Mn₂SSe₂ (R3̄m), atomically thin sheet, number of layers: 2
functional: rVV10
density of states within about 0.2 eV of the Fermi level: 0.511 states/eV per atom
spin polarisation near the Fermi level: 19.34 %
largest spin moment on one atom: 3.674 μB
orbital moment of the most magnetic element: 0.021 μB

Mn₂Ga₂Si (P3̄m1), (0001) surface, 5.0 Å slab
functional: HSE06
remark: doubtful: it includes the strain energy of another functional's geometry
surface energy: 0.89 J/m2